DFT results

When ZnSe (F-43m) at 6.25% In occupancy of the Zn site (1.4×10²¹ In atoms per cm³) (periodically repeated neutral dopants, lattice constants fixed at the undoped r2SCAN values, no SOC) is calculated with DFT-r2SCAN (remark: not checked against measurements), the theoretical band gap of the pristine host is 1.850 eV.
When rutile GeO2 (P42/mnm) with a 4.17% Si fraction on the Ge sublattice (1.5×10²¹ cm⁻³) (periodically repeated neutral dopants, lattice constants fixed at the undoped r2SCAN values, no SOC) is calculated with TASK on r2SCAN geometries (remark: not checked against measurements), the theoretical band gap of the pristine host is 3.386 eV and the theoretical lowest unoccupied minus highest occupied band energy in the doped supercell over the k-point set is 3.389 eV.